Computed values

[rev-vdW-DF2] FeB-type TiSi (Pnma), (100) surface, 9.8 Å film (remark: doubtful: it includes the strain energy of another functional's geometry): specific surface energy = 2.57 J m-2
[GGA-PBEsol] Th2SbO2I (P4mm): a-axis length = 4.129 Å, lattice parameter c = 7.531 Å
[GGA-PBE] half-Heusler yttrium platinum bismuthide, Co-on-Pt substitution, 1/8 substitution (remark: doubtful: it includes the strain energy of another functional's geometry): energy of substitution = 1.86 eV
[GGA-PBE] Zr₂TiPtSi₄ (Pm): E_f = -0.64 eV atom⁻¹
[GGA-PBE] cubic BaF2 (Fm-3m), neutral F vacancy, 24-atom cell (remark: doubtful): total spin moment m_s of the cell = 1 μ_B
[HSE] rock-salt LiCl (Fm-3m), (110) surface, 9.0 Å film: calculated lowest direct band-gap energy E_dir = 6.147 eV; vs measured: bulk LiCl (NaCl structure, Fm-3m): band gap = 9.4 eV
[DFT-LDA] Mg₂SnSiN₄ (I4̄): calculated lowest direct band-gap energy E_dir = 2.505 eV
[r²SCAN] corundum-type indium(III) oxide, Si-on-In substitution, 1/12 substitution: energy of substitution = -0.63 eV
[r²SCAN] Nb₈FeCoSi₂ (P422): D(E) averaged from about 0.4 eV below to about 0.4 eV above E_F = 0.884 states/eV per atom, energy relative to the composition-weighted average of Nb₄FeSi and Nb₄CoSi in their P4/mcc forms = -1.707 meV per atom
[HSE06@PBE] lead monoxide (Pmn2₁), nanosheet, 1 layer thick: electron affinity (EA) = 2.27 eV
[PBE+D3(BJ)] GaAlO₃ (R3m), nanosheet, 1 layer thick: cleavage energy E_cl = 0.70 J m-2
[r²SCAN] tetragonal tungsten(VI) oxide (P4/ncc): calculated band gap = 1.53 eV; vs measured: WO3 (P21/c): band gap = 2.8 eV (n-type)
[PET-OMat-S (machine-learned potential)] NiFe (Cmmm), (010) surface plane, d_slab = 10.8 Å: specific surface energy = 2.37 J m-2
[PBE+D3(BJ)] HfPtSe₂Te₂ (Pm), nanosheet, 1 layer thick (remark: doubtful): D(E) averaged from about 0.2 eV below to about 0.2 eV above E_F = 0.227 states/eV per atom
[r²SCAN] Lu₄AlNbO₁₀ (Cc), neutral O vacancy defect (site 5 of 10), 32 atoms per supercell, pure elements as reference: defect formation energy = 6.56 eV
[rev-vdW-DF2] Ge4SSe3 (Pmc21), sheet, 2 layers (remark: doubtful): electron affinity (EA) = 3.77 eV
[DFT-LDA] Y4HfZrO10 (Amm2), Sc substituting for Y (site 1 of 2), 1 in 8 (remark: doubtful: it includes the strain energy of another functional's geometry): energy of substitution = 0.27 eV
[GGA-PBE] Mg₂SnGeO₆ (R3), neutral Mg vacancy defect (site 2 of 2), 40-atom supercell: total spin moment m_s of the cell = 2 μ_B, maximum local spin moment = 0.197 μ_B
[GGA-PBE] Al2AsSb (P3m1), neutral Sb vacancy, 36-atom cell, from the pure elements (remark: doubtful: it includes the strain energy of another functional's geometry): defect formation energy = 2.59 eV
[PET-OMAD-S (machine-learned potential)] Pt₃Ga₇ (Im3̄m), neutral Pt self-interstitial, Pt-rich environment, 40 atoms per supercell: defect formation energy = 0.62 eV
[DFT-LDA] MnReS₄ (P1̄), nanosheet, 2 ML (remark: doubtful): VBM depth below vacuum = 5.72 eV
[DFT-LDA] AlCu (P4/mmm): D(E) averaged from about 0.2 eV below to about 0.2 eV above E_F = 0.354 states/eV per atom
[PBEsol+D3(BJ)] gallium(III) phosphide, (110) surface plane, d_slab = 5.8 Å: specific surface energy = 1.20 J m-2; vs measured: surface energy = 1.9 J/m² (zinc-blende, (110) face)
[GGA-PBEsol] Ti3SnO8 (P3m1): atomic volume = 25.4 A^3/atom
[GGA-PBEsol] Ge3Si (P3m1): a-axis length = 3.960 Å, lattice parameter c = 19.59 Å
[GGA-PBE] hafnium orthosilicate (F4̄3m), (110) surface plane, d_slab = 5.8 Å: calculated lowest direct band-gap energy E_dir = 0.791 eV
[HSE06@PBE] Pb₂SO, nanosheet: VBM depth below vacuum = 4.94 eV
[GGA-PBE] BiSi₂TaO₈ (I4̄m2), (100) surface plane, d_slab = 10.3 Å: specific surface energy = 0.40 J m-2
[HSE06@PBE] silicon dioxide (P6₂22): calculated band gap = 7.38 eV; vs measured: SiO2 (phase not stated): band gap = 9.0 eV (300 K)
[SevenNet-l3i5 (machine-learned potential)] CGeSi₁₄ (P4̄2m), As-on-Si substitution (site 4 of 5), 1/28 substitution: energy of substitution = 0.34 eV
[GGA-PBEsol] BiSbTe3, Ti substituting for Sb in a sheet, 1 in 4: total spin moment m_s of the cell = 0.999 μ_B, maximum local spin moment = 0.615 μ_B
[GGA-PBE] Na₂CdPb (F4̄3m): D(E) averaged from about 0.2 eV below to about 0.2 eV above E_F = 0.220 states/eV per atom, mean Fermi velocity ⟨v_F⟩ = 6.876 10⁵ m/s